First-principles data

MgPb$_2$SnS$_4$ (space group P2/m), +2.4% uniaxial strain along [100], other dimensions held / PET-OMat-S (machine-learned potential) (remark: without LO-TO splitting) / highest zone-center phonon 236 cm⁻¹
MgCdHg3S5 (space group R3m), -4.5% biaxial strain in the (10-10) plane, other dimensions held / PET-MAD-S 1.6 (machine-learned potential) (remark: without LO-TO splitting) / highest zone-center phonon 397 cm⁻¹